First-principles data

With DFT-PBEsol, we obtain for Mg substituting for Zn in Sr3ZnN (R-3m) (1 in 7) a ΔE_sub of 0.09 eV. Calculations on Pd on the Ru site (next to 1 Hf and 7 Sc) in Ru₃HfSc₂ (No. 164) (1 in 18) with DFT-r2SCAN yield a ΔE_sub of -1.09 eV. Calculations on Sr on the La site in Co₄LaCaGe₄ (No. 123) (1 in 4) with PET-OMat-S (machine-learned potential) yield a ΔE_sub of 0.83 eV. Calculations on Hf substituting for Ti in TiRhCuSn (F-43m) (1 in 8) with r2SCAN+SOC yield a ΔE_sub of -0.14 eV. Calculations on Ge on the In site in Pb₃InZr₅ (No. 193) (1 in 4) with DFT-HSE06 yield a ΔE_sub of -1.53 eV. Calculations on Ga on the Mg site (site 1 of 2) in Mg₂SiO₄ (No. 164) (1 in 12) with r2SCAN+rVV10 yield a ΔE_sub of 4.81 eV. Calculations on Ge on the Ga site in GaI₂ (No. 12) (1 in 8) with r2SCAN+D3(BJ) (remark: doubtful: it includes the strain energy of another functional's geometry) yield a ΔE_sub of 1.51 eV. Calculations on O on the S site (next to 5 Ag) in Ag₅LaBa₂S₆ (No. 12) (1 in 12) with DFT-PBEsol (remark: doubtful: it relaxed to a cell whose proportions differ from the given one's by over 8%) yield a ΔE_sub of 0.07 eV.